We ran r2SCAN+rVV10 on EuLuAgTe₃ in Cmcm, orthorhombic (remark: the magnetic order is undecided) and found that its net magnetic moment is 1.17 μB/atom.
When Na₄Co₃Ti₂O₁₀ in P1̄, triclinic is calculated with r2SCAN+U, the volume is 10.5 Å³/atom.